First-principles data

When AlO$_4$W in C2/m is calculated with GW (G₀W₀@r²SCAN), the computed band gap is 2.7 eV. When Ag₂MgSiTe₄ in I4̄2m is calculated with HSE06, the computed band gap is 1.4 eV.